Simulation summary

Sc-Rh-Cu-Al compound ScRh4CuAl2 (space group P4/mmm, #123) | r²SCAN | mean Bader charge (Sc): 1.58 e | mean Bader charge (Rh): -1.36 e | mean Bader charge (Cu): 0.17 e | mean Bader charge (Al): 1.84 e